According to hybrid DFT (HSE06), a freestanding sheet of MoSn₄S₁₀ (space group C2/m) (N = 2 layers) (remark: doubtful) has an electron affinity χ of 6.22 eV.
According to SCAN, a neutral aluminum-on-arsenic antisite defect (Al_As) (next to 1 Al and 3 In) in In₄Al₃As₇ (space group Imm2) (pure-element reservoirs, 28-atom supercell) (remark: doubtful: it includes the strain energy of another functional's geometry) has an energy of formation of 2.68 eV.
According to optB88-vdW, Sb substituting for Te (site 2 of 2) in Ta2MoSe4Te2 (space group P3m1) (1 in 8) (remark: doubtful: the cells may differ in a second way, such as a distortion that only some of them made, so their differences needn't come from the stated change) has a DOS within ~0.4 eV of EF of 0.597 states/eV per atom.
At the MACE-MPA-0 (machine-learned potential) level, YGa3Al2 (space group P-3m1) (remark: without LO-TO splitting) shows a highest Γ-point phonon frequency of 242 1/cm.
At the r2SCAN+rVV10 level, a neutral chromium vacancy (V_Cr) in Cr₃N (space group P312) (simulation box of 24 atoms) shows a DOS within ~0.4 eV of EF of 0.934 states/eV per atom.
According to hybrid DFT (HSE06), the (10-10) surface of SrNiSi2 (space group R-3m) (5.6 Å film) has a calculated VBM–CBM gap of 0.00 eV.
At the hybrid DFT (HSE06) level, trirutile MgBi₂O₆ shows a volume of 12.6 Å³/atom.
According to r2SCAN+SOC, the (110) surface of YScAgCu (space group P4mm) (7.2 Å film) (remark: doubtful: it includes the strain energy of another functional's geometry) has a surface energy per unit area of 1.19 J m-2.
According to DFT (r2SCAN), the CaZnPH(112̄0) surface (space group R3̄m) (thickness t = 6.0 Å) has a surface energy per unit area of 0.85 J m-2.
According to optB86b-vdW, the CsNaPH(112̄0) surface (space group P3m1) (thickness t = 15.2 Å) has a VBM depth below vacuum of 3.05 eV.
At the DFT (LDA) level, the Mg₄PdAl(100) surface (space group I422) (thickness t = 10.1 Å) (remark: doubtful: it includes the strain energy of another functional's geometry) shows a surface energy per unit area of 1.01 J m-2.
At the PET-OMat-S (machine-learned potential) level, HfTaNb₄B₈ (space group C2/m) shows a volume of 10.7 Å³/atom.
According to DFT (r2SCAN), Zn₃CoF₈ (space group C2/m) has an E_form of -2.52 eV per atom.
At the DFT-PBEsol level, a neutral In vacancy in ScInZnSe3 (space group Cmcm) (36-atom cell, from the pure elements) shows an energy of formation of 0.73 eV.
At the DFT (r2SCAN) level, SrFeCr₂O₈ (space group P3̄m1) shows a DOS within ~0.4 eV of EF of 0.256 states/eV per atom, a spin polarization near the Fermi level of -99.24 % and a largest on-site spin moment of 3.783 μ_B.
According to hybrid DFT (HSE06), nitrogen substituting for oxygen (N_O) (6-fold site) in Na₂MgIrO₄ (space group P2/m) (4.17% N doping) has a total spin moment per cell of 7 μ_B and a largest on-site spin moment of 0.752 μ_B.
At the r2SCAN+D3(BJ) level, Cs2Rb2Na8AsP3 (space group Fmm2) (remark: doubtful: it includes the strain energy of another functional's geometry) shows an E_form of -0.45 eV per atom.
At the DFT (r2SCAN) level, Mg₂RuIn (space group Cmcm) shows a volume of 19.3 Å³/atom.
According to hybrid DFT (HSE06), a neutral nitrogen-on-carbon antisite defect (N_C) in Hf₂ZrC₂N (space group P3̄m1) (pure-element reservoirs, 24-atom supercell) (remark: doubtful: it includes the strain energy of another functional's geometry) has an energy of formation of -1.61 eV.
At the SOGGA level, a neutral silver-on-molybdenum antisite defect (Ag_Mo) (8-fold site) in Mo₃Ag (space group Cmmm) (simulation box of 36 atoms) shows a DOS within ~0.4 eV of EF of 0.723 states/eV per atom.
At the r2SCAN+SOC level, TiMoB₄ (space group P6/mmm) shows a DOS within ~0.4 eV of EF of 0.337 states/eV per atom.
According to PET-OMat-S (machine-learned potential), Pt3Cu7 (space group C2/m) has a volume of 13.1 Å³/atom.
According to DFT (r2SCAN), the (11-20) surface of LaTlSSe (space group R3m) (6.4 Å film) has a surface energy per unit area of 0.68 J m-2.
At the r2SCAN+D3(BJ) level, tantalum substituting for polonium (Ta_Po) in PoSbBr (space group P3m1) (1 in every 9 substituted) shows an average distance from the impurity site to the 3 nearest atoms of 2.546 angstrom and a lattice volume change on a per-atom basis of -0.722 %.